* baddeleyite-type hafnium(IV) oxide, boron interstitial, μ_tot(q = -2) = 1 μB, μ_tot(q = -3) = 0 μB, q = -3 in a metastable atomic configuration: HISS (remark: one charge is never the lowest (negative U); such values missed their lab check) relaxation energy in charge state -2, from the equilibrium geometry of charge state -3 1.10 eV, Huang–Rhys factor in charge state -2, starting from the geometry of charge state -3 32, 1D effective phonon energy ħΩ, charge -2, -2/-3 CCD 28 meV, relaxation energy in charge state -3, from the equilibrium geometry of charge state -2 1.07 eV, Huang–Rhys factor in charge state -3, starting from the geometry of charge state -2 31, 1D effective phonon energy ħΩ, charge -3, -2/-3 CCD 28 meV